Simulation summary

Task: estimate the r²SCAN result for the 10 non-hydroxyl O atoms (those within 4 Å of the defect) at interstitial H (charge +1; as a hydroxyl; nearest metals Ga at 2.4 Å, Zn at 2.5 Å, Zn at 2.7 Å, Zn at 2.8 Å and Ga at 2.9 Å) in InGaZnO4 in the amorphous state (remark: not checked against measurements; a learned potential made the glass; includes a lasting rearrangement of the glass; without the cell's charged background, about 0.2 eV higher per unit of positive charge).
Answer: mean initial-state O 1s core-level shift (CLS) in binding energy vs. the same atoms without the defect 0.01 eV